Simulation summary

Task: estimate the HSE06 result for Ru5Cr8(10-11) surface (R-3m, No. 166) (11.8 Å film).
Answer: calculated band gap 0.00 eV

Q: What does MS-B86bl give for MoNb2TaSe8 (Pmm2, No. 25)?
A: The density of states within about 0.4 eV of the Fermi level is 0.588 states/eV per atom.

Q: What does r2SCAN give for AlCuNiZr (P-6m2, No. 187)?
A: The density of states within about 0.4 eV of the Fermi level is 0.527 states/eV per atom.

Task: estimate the r2SCAN result for Ni3Pd2Co2(11-20) surface (R3m, No. 160) (5.1 Å film).
Answer: surface energy 1.93 J/m2

Task: estimate the PBEsol result for PoSe (P4/mmm) (remark: doubtful: differences from other cells or methods may come from unequal k-meshes, smearings or other settings).
Answer: shear modulus (Hill average) 9.89 GPa and Young's modulus (Hill average) 27.99 GPa

Q: What does r2SCAN give for the neutral Va_Cu defect in CuSr2Ba2 (P4/mmm, No. 123) (30-atom cell)?
A: The density of states within about 0.4 eV of the Fermi level is 1.124 states/eV per atom.

Q: What does WC give for the (010) surface of Y2ScAlO6 (P21/c) (11.1 Å film)?
A: The electron affinity is 2.21 eV.

Task: estimate the HSE12+SOC result for GaInAgLa (F-43m, No. 216).
Answer: calculated band gap 0.00 eV